Simulation summary

Compound  Space group  Case  Theory  Remark  Result
CrPt5  Cm  -  GGA-PBEsol  -  ρ 19.44 g/cc; average nearest-neighbour interatomic distance 2.656 Å; lattice constant a 10.32 Å; unit cell dimension b 2.730 Å; cell length c 6.503 Å; lattice parameter β (conventional cell) 106.8 °
hexagonal platinum telluride (Pt₂Te)  P6₃/mmc  (0001) facet, thickness t = 13.0 Å  r²SCAN  -  average nearest-neighbour interatomic distance 2.651 Å; slab thickness between the outermost nuclei 11.59 Å; shortest nearest-neighbor distance 2.604 Å
trigonal cesium iridium palladium oxide (Cs₂IrPdO₆)  P3̄m1  neutral H at an interstitial site, supercell size: 30 atoms, reference: pure elements  GGA-PBEsol  not the ground state  formation enthalpy -0.99 eV
monoclinic Pb₇S₅SeTe  Cm  neutral S vacancy (site 3 of 5), supercell size: 42 atoms, reference: pure elements  GGA-PBEsol  doubtful: it relaxed to a cell whose proportions differ from the given one's by over 8%  formation enthalpy 2.13 eV